Computed values

Task: estimate the HSE06 ΔSCF on r2SCAN+rVV10 geometries result for a surface Zr atom (bonded to 6 O, and to N of the adsorbate; 1.5 Å below the adsorbate-free surface's top heavy atom; one of 2 alike) beside the adsorbed product of the step O-Zr(NMe2)3* + O3 → O-Zr(NMe2)2(NMeCH2-OOOH)* (earlier: Zr(NMe2)4 binds at O-H and loses NMe2 as HNMe2) on hydroxylated m-ZrO₂(1̄11) at a bridging OH coverage of 4.5 nm⁻² (surface coverage 0.75 nm⁻²) (remark: its lab check passed, but had no case like this; the product may have lower forms; less sure for a transition metal in a compound).
Answer: zirconium 3d5/2 core-electron binding energy shift (ΔCEBE) from the same level in the substrate -0.04 eV